Computed values

According to r²SCAN, rhombohedral In2AlGaS6 [R3] (remark: doubtful: it includes the strain energy of another functional's geometry) has an energy of mixing from InGaS3 and InAlS3 in the R3c structure of 1.843 meV/atom.